Calculated properties

According to DFT (PBEsol), P21/c-phase ZrO2 with 6.25% of the cation sites taken by Sc and 3.12% of the anion sites taken by H (relaxed lattice parameters and positions (zero stress), one Zr30Sc2O62H2 SQS, no configurational averaging) has an average low-frequency dielectric constant at constant strain of 19.9, a lowest principal clamped static permittivity ε^S of 16.7, a middle principal static relative permittivity at fixed strain of 20.9 and a maximum principal static dielectric constant, strain-clamped of 22.3.

According to r2SCAN meta-GGA, Mn_Ni at the (111) twin boundary of MnP-type NiSi (Ni substitutional site, 1.3 Å off the boundary plane, 1 solute/1.14 nm²) (remark: not checked against measurements) has a solute binding energy relative to a substitutional site in bulk NiSi, negative if bound of 0.01 eV.

According to ωB97M-V//ωB97X-D3(BJ), gaseous Ge(dmae)2 (name: bis(2-dimethylaminoethoxo)germanium) (remark: not checked against measurements; the ion is at best metastable) has an adiabatic electron affinity including structural rearrangement of the anion of -0.62 eV and a vertical detachment energy (VDE) of the structurally rearranged anion of 0.69 eV.

At the r2SCAN+rVV10 level, the ligand transfer F* + CCl4 → Cl* + CFCl3, which hands Cl to a top Hf atom (originally bonded to 5 F and 3 O) on fluorinated monoclinic HfO2(-111) surface at a F coverage of 18.3 nm⁻² (surface area of 1.31 nm² per cell) (remark: the starting site has a lower form; the surface is metastable, as it has a lower form) shows a ZPVE correction to the activation barrier from the adsorbed state of -0.01 eV, a zero-point correction to the apparent activation barrier, measured from the separated reactants of 0.01 eV and a ZPE correction to the adsorption energy before reaction of 0.02 eV.

At the r2SCAN+rVV10//rev-vdW-DF2 level, the reaction Si2H6* → SiH3SiH2* + H* on Ru(10-15) precovered with 8.9 O per nm² (1.35 nm² cell) (remark: not checked against measurements; it may split as it lands; the layer rearranges into a higher form than its reference, and a lower one may exist; an adsorbate has partly split; an adsorbed state may be short-lived; the search may have missed a lower arrangement of the layer) shows a ΔE of reaction with adsorbates at infinite separation of -1.41 eV.

At the scalar-relativistic r2SCAN level, an isolated Re⁰–Tl⁰ atom pair (lowest unrestricted SCF solution located) shows a spin-squared expectation value ⟨S²⟩ at 1.6 Å of 2.26, a spin-squared expectation value ⟨S²⟩ at 1.8 Å of 2.64, a spin-squared expectation value ⟨S²⟩ at 2 Å of 6.19, a spin-squared expectation value ⟨S²⟩ at 2.2 Å of 6.27, a spin-squared expectation value ⟨S²⟩ at 2.4 Å of 6.11 and a spin-squared expectation value ⟨S²⟩ at 2.6 Å of 6.21.

At the HSE06 hybrid DFT level, a single Cl-for-O substitution in an amorphous InGaZnO4 model obtained by cooling at 3 K ps⁻¹ (first shell of the O site before the defect is introduced: Ga at 1.87 Å, Zn at 2.06 Å, In at 2.12 Å) (remark: a learned potential made the glass; not checked against measurements; one site in one model) shows a Fermi level, counted upwards from the conduction band minimum, at which the ion takes two electrons and parts into a neutral O vacancy and a distant ion (charge +1) of 0.69 eV.

At the DD-r2SCAN level, a manganese dopant on a magnesium site in MgO in Fm-3m (spin state with total moment 3 μB for defect charge +2 and 4 μB for defect charge +1) shows an offset ΔQ of the potential energy curve minima for charge states +2 and +1 of 1.68 amu^½ Å and a largest shift in atomic position between the relaxed +2 and +1 charge states of 0.24 Å.

According to a mean-field microkinetic model on optB88-vdW//rev-vdW-DF2 (worse than guessing on published processes), ABC-type thermal ALD of Ir on Ir(211) (A = Ir(MeCp)(chd), B = O2, C = H2) (doses: 10 Pa for 2 s then 100 Pa for 10 s then 100 Pa for 10 s, with 5 s purges, chd: 1,3-cyclohexadiene) (remark: this model missed its lab check; every site acts as a step edge in the model; the precursor already loosens a ligand as it lands; the model has no sink for the precursor's carbon, so any that stays limits growth; unlimited, CVD-like growth from an endless supply of gas, with solid C favoured; the outcome rests on a by-product's vapour pressure, which is very unsure) has a net Ir deposition per ALD cycle at 400 °C of 47 atoms/nm².

At the RPBE level, P transport along the coincidence interface of Ru(0001) with TiN(111), N-terminated (16:13 heterointerface supercell, azimuthal angle 13.9°, misfit strain of 0.3% and 0.3% accommodated in TiN) (remark: the same calculation in r2SCAN missed its lab check; an idealized interface) shows a migration energy of the P–vacancy pair on Ru sites along [2-1-10] of 1.54 eV, a migration energy of the P–vacancy pair on Ru sites along [01-10] of 1.54 eV, a migration energy of the P interstitial or interstitialcy along [2-1-10] of 1.67 eV and a migration energy of the P interstitial or interstitialcy along [01-10] of 1.67 eV.

At the r2SCAN ΔSCF level, a pair made of a calcium dopant on a lanthanum site and a vacancy on the oxygen sublattice in rhombohedral LaAlO3 in R-3c (charge +1, atom: O with 2 Al at 1.85 to 1.95 Å, 3 La at 2.63 to 2.82 Å and 1 Ca at 2.65 Å, 2.5 Å from the defect) (remark: such values missed their lab check) shows an O 1s BE shift vs. pristine crystal of 0.24 eV, an O 1s initial-state CLS vs. defect-free bulk of 0.29 eV and a final-state contribution to the O 1s core-level shift relative to the perfect crystal of -0.05 eV.

According to HSE06 ΔSCF on r2SCAN+rVV10 geometries, a Cl atom (bonded to Si, and to Al of the surface; Cl-Si 2.34 Å, Cl-surface Al 2.33 Å; one of 2 alike) of intact adsorbed SiCl4 on AlN(0001), with three F for every four top Al atoms (coverage 1.00 per nm²) (remark: its lab check passed, but had no case like this; the slab has an unscreened polarization field; the slab's own field lowers the top's lines by roughly 0.55 eV against the substrate's; at best metastable, as a reacted form is lower; a bond of the surface opens) has a Cl 2p3/2 binding energy (referenced to the vacuum level of the adsorbate-free surface, calibrated to one measured line) of 206.06 eV.

At the HSE06 on r2SCAN geometries level, an O atom (bonded to 1 In and 2 Ga; 2.71 Å from the defect) at an O vacancy holding one H (charge -1; as H on metal; the missing O was bonded to 1 In and 2 Ga; nearest metals Ga at 1.6 Å, Ga at 1.6 Å, In at 2.3 Å, In at 3.4 Å and Ga at 3.6 Å) in amorphous InGaO_x (In/Ga = 1/1) (remark: such values missed their lab check; a learned potential made the glass; metals trap two of the electrons, and in HSE06 such forms are almost never as stable as charge +1) shows a ¹⁷O quadrupole coupling constant (C_Q) of 4.24 MHz.

According to r2SCAN+rVV10 with HSE06 band edges, a cobalt interstitial defect in gamma-InSe (remark: a lower state may be missing; less sure for a partly filled d or f shell) has a (+/0) donor level above the valence band of 0.87 eV and a (+/0) donor level below the conduction band of 0.29 eV.

According to r2SCAN meta-GGA, an O vacancy with added H near the interface of orthorhombic Hf0.5Zr0.5O2(100) on amorphous SiO2 (in orthorhombic Hf0.5Zr0.5O2, 3.0 Å from interface 1) (remark: one site in one model; a nearby site is lower; a lower state of another sort isn't counted; not checked against measurements) has a binding energy (positive if bound) relative to interstitial H 6.2 Å into the orthorhombic Hf0.5Zr0.5O2 (Fermi level at mid-gap of orthorhombic Hf0.5Zr0.5O2) of 0.57 eV.

According to ωB97M-V/SMD//B3LYP-D4 with 12 explicit outer waters, the aqueous equilibrium [Y(C6H6O7)(H2O)5]⁺ ⇌ [Y(C6H5O7)(H2O)5] + H⁺ (ligand, in any protonation state: citrate) (remark: this method missed its lab check; the method's mean absolute error on like measurements is 1.6 log units) has an ionisation constant pKa at 25 °C of 5.6 and a standard reaction Gibbs energy at 25 °C of 32.2 kJ mol⁻¹.

According to HISS, a near-interface N vacancy with incorporated H in the Si3N4/Si(001) stack (3.7 Å into the a-Si3N4 from interface 1) (remark: one site in one model; not checked against measurements) has a ΔE_rxn for passivation (ref. molecular H2, EF at Si midgap, neg. = exothermic) of -0.91 eV.

At the r2SCAN on HSE06 geometries level, a cobalt dopant on a titanium site in rutile (TiO2) (charge +1, spin 1, about C1 symmetry, nucleus: Co with 6 O at 1.81 to 1.92 Å, part of the defect, 1.81 Å from the atom with the most spin) (remark: this charge is never the stable one) shows a spin density integrated over the atom's Voronoi cell of 0.637 electrons.

According to PBEsol on HSE06 geometries, C on O's site next to Ti on In's site in bixbyite In2O3 in Ia-3 (charge +2, spin 1/2, on the In site with 6 O at a mean 2.19 Å, about C1 symmetry, nucleus: C with 1 O at 1.37 Å, 1 Ti at 1.99 Å and 2 In at 2.40 to 2.46 Å, part of the defect and with the most spin) has an isotropic ¹³C hyperfine coupling constant of 35.5 MHz, a ¹³C anisotropic hyperfine parameter b (A∥ = a + 2b) of 41.1 MHz and a spin density integrated over the atom's Voronoi cell of 0.493 electrons.

At the ωB97M-V with measured sublimation enthalpies and rev-vdW-DF2's formation energy of the solid level, the reaction 2 AlH3(N(CH3)3)(g) + NiCp(NO)(g) → NiAl(s) + AlCp(g) + 2 N(CH3)3(g) + 1/2 H2(g) + NH3(g) + H2O(g) (remark: this method missed its lab check) shows a reaction enthalpy at 298 K of -5.00 eV.

According to r2SCAN+rVV10, a gain peak (mostly the antisymmetric C-H stretch of CH2 bonded to two C) in the infrared difference spectrum (after less before, reacting groups only, field normal to the surface, 20 cm-1 line width) of the step Ru(chd)(CO)3 → Ru(chd)(CO)2* + CO (chd = 1,3-cyclohexadiene) on β-Si3N4(0001) with surface densities of 6.0 nm⁻² for NH2 and 6.0 nm⁻² for NH (in-plane cell area of 1.5 nm²) (remark: not checked against measurements; the product may have lower forms) has an infrared intensity per cell of a single line as high as the gain peak of 13 km/mol.

According to G0W0@ωB97X-D3(BJ)//ωB97X-D3(BJ), gaseous TiCl4(OH2) (name: aquatetrachlorotitanium) (remark: not checked against measurements) has an EB of occupied level 7 (numbered from the HOMO, degenerate levels grouped) of 13.2 eV, an EB of occupied level 8 (numbered from the HOMO, degenerate levels grouped) of 13.6 eV, an EB of occupied level 9 (numbered from the HOMO, degenerate levels grouped) of 14.9 eV, an EB of occupied level 10 (numbered from the HOMO, degenerate levels grouped) of 16.9 eV, an EB of occupied level 11 (numbered from the HOMO, degenerate levels grouped) of 20.6 eV and an EB of occupied level 12 (numbered from the HOMO, degenerate levels grouped) of 24.8 eV.

At the PBE0-D3(BJ)/SMD//B3LYP-D4 level, Si–O bond scission by water in the low-k SiOCH cluster model Si(CH3)2(OH)–OH under aqueous conditions (3 additional explicit water molecules, pure water, associative mechanism) (remark: this method missed its lab check) shows a free energy of activation ΔG_act (25 °C, max. rise from reactants or any prior minimum) of 132.4 kJ mol⁻¹ and a decadic logarithm of the Eyring–Polanyi rate per bond in s⁻¹ at 25 °C in neat water of -10.4.

At the PBEsol (partly with r2SCAN force constants) + T-matrix and Boltzmann transport level, a ruthenium dopant on a gallium site in zinc-blende GaP (1×10²⁰ cm⁻³ of defects in the +1 charge state, neglecting phonon-carrier scattering) (remark: the same calculation in r2SCAN missed its lab check on dopants that give free carriers; the defect's scattering is probably a little low; from a small supercell, whose images affect the defect strongly) shows a κL reduction at 300 K of 29 % and a 1/κ_defective − 1/κ_pristine at 300 K of 4.2 m K/kW.

According to binary-encounter-Bethe (BEB) theory on G0W0 levels//ωB97X-D3(BJ), gaseous Si(NMe2)3(NEtMe) (name: tris(dimethylamino)(ethylmethylamino)silane) (remark: not checked against measurements) has a total EI cross section (50 eV) of 39.2 Å², a total EI cross section (70 eV) of 41.3 Å², a total EI cross section (100 eV) of 40.0 Å², a total EI cross section (200 eV) of 31.5 Å², a total EI cross section (500 eV) of 18.3 Å² and a total EI cross section (1000 eV) of 11.1 Å².

At the HSE06+D3(BJ) level, the H interstitial near the amorphous HfO2/monolayer WSe2 interface (depth of 5.3 Å in amorphous HfO2 from interface 1, 1 O neighbor(s) in charge state +1, 3 Hf neighbor(s) in charge state -1) (remark: one site in one model) shows a total spin magnetization in charge state -1 of 0.00 Bohr magnetons, a d_min of the H atom (bond to Hf, q = -1) of 1.965 Å and an intrinsic atomic orbital (IAO) partial charge of H in charge state -1 of -0.23 e.

According to PW6B95-D3(BJ)//ωB97X-D3(BJ), the Ta(CH3)3Cl2···HBr precursor complex on the gas-phase protolysis pathway to Ta(CH3)2BrCl2 + CH4 (spin multiplicity 1) (remark: not checked against measurements) has an enthalpy change from the free reactants at 298 K of -12.1 kJ mol⁻¹.

According to r2SCAN+rVV10, iron cluster (n = 4) on a bare RuO2(110) substrate (most stable configuration found, no reaction with the surface) (remark: this method missed its lab check; the slab's magnetism may be an artefact) has a −E_form per atom of the adsorbed cluster, relative to isolated adatoms (positive = stable) of 0.21 eV, a formation energy per metal atom (reference: bulk metal) of 0.52 eV, a binding energy per atom relative to free atoms (positive = bound) of 4.36 eV and an E_2 + E_2 − EN (adsorbed clusters, N the total number of atoms) of 0.60 eV.

At the DD-r2SCAN level, a pair made of a beryllium dopant on a gallium site and a vacancy on the gallium sublattice in wurtzite GaN (total magnetic moment 1 μB for q = +1 and 0 μB for q = 0, metastable configuration at q = 0) (remark: the same atoms are lower as another defect; such barriers missed their lab check, and real ones can be far lower) shows a ΔEb for electron capture, q = +1 (classical, from potential energy curves along the configuration coordinate) of 0.37 eV, a Marcus barrier for conduction-band electron capture by the +1 charge state of 0.33 eV and a hole capture barrier from Marcus theory (initial charge state 0) of 0.59 eV.

At the harmonic transition-state theory on rev-vdW-DF2 level, the reaction RuF5* → RuF4* + F* on Ru/Si-terminated CsCl-type RuSi(110) precovered with 6.2 Cl per nm² (in-plane cell area 0.97 nm²) (remark: this method missed its lab check on clean surfaces' barriers; the saddle has no imaginary mode on a rigid slab; the surface itself rearranges; the search may have missed a lower arrangement of the layer; may be too fast, as any rise to the separated fragments isn't counted) shows a decadic logarithm of the reactive sticking coefficient at 300 °C in the absence of blocking by the layer of 0.0.

According to r2SCAN meta-GGA, an O atom (bonded to 2 Ga; 3.94 Å from the defect) at interstitial H (charge -1; as a hydroxyl; nearest metals Ga at 2.3 Å, Zn at 2.5 Å, Zn at 2.8 Å, Ga at 2.9 Å and In at 2.9 Å) in amorphous mixed oxide of indium, gallium and zinc in the atomic proportions 2:3:1 (remark: not checked against measurements; a learned potential made the glass; it may ionize in a larger cell; metals trap two of the electrons, and in HSE06 such forms are almost never as stable as charge +1; without the cell's charged background, about 0.2 eV higher per unit of positive charge; with the core hole its sign may differ) has an O 1s XPS binding energy shift (initial-state approximation) referenced to the mean of all O sites in the defect-free film of -0.81 eV and a change in the atom's initial-state O 1s binding energy on introducing the defect of 0.00 eV.

According to PBE0-D3(BJ)//ωB97X-D3(BJ), the gas-phase silylation reaction ZrF4 + Si2Cl6 → Zr(SiCl3)F3 + SiCl3F (remark: not checked against measurements; an atom bridges the metal and another atom in the product) has a ΔH_rxn at 298 K of 80.3 kJ mol⁻¹.